* ZnTlKI₄ (space group P2₁/m, no. 11): r²SCAN+rVV10 mean Bader charge (K) 0.84 e, mean Bader charge (Tl) 0.65 e, mean Bader charge (Zn) 0.79 e, mean Bader charge (I) -0.57 e
* AlCuLa (space group Pnma, no. 62): r²SCAN mean Bader charge (La) 1.18 e, mean Bader charge (Cu) -1.43 e, mean Bader charge (Al) 0.25 e
* Cu₃Te₂O₆Cl₂ (space group C2/m, no. 12): r²SCAN+U+rVV10 mean Bader charge (Cu) 1.24 e, mean Bader charge (Te) 2.31 e, mean Bader charge (Cl) -0.66 e, mean Bader charge (O) -1.17 e
* YZnAl (space group Pnma): r²SCAN mean Bader charge (Y) 1.54 e, mean Bader charge (Zn) -1.46 e, mean Bader charge (Al) -0.08 e
* Li3Mg2NpS6 (space group C2/m): r²SCAN mean Bader charge (Li) 0.91 e, mean Bader charge (Mg) 1.71 e, mean Bader charge (Np) 2.05 e, mean Bader charge (S) -1.36 e
* YSn2Te4 (space group Cmcm): r²SCAN+rVV10 mean Bader charge (Y) 1.83 e, mean Bader charge (Sn) 0.77 e, mean Bader charge (Te) -0.84 e
* ZnPdLa₄ (space group F-43m, no. 216): r²SCAN mean Bader charge (La) 0.74 e, mean Bader charge (Pd) -1.85 e, mean Bader charge (Zn) -1.11 e
* ZnTi₂ZrC (space group P4/mmm, no. 123): r²SCAN mean Bader charge (Zr) 1.44 e, mean Bader charge (Ti) 1.26 e, mean Bader charge (Zn) -1.55 e, mean Bader charge (C) -2.42 e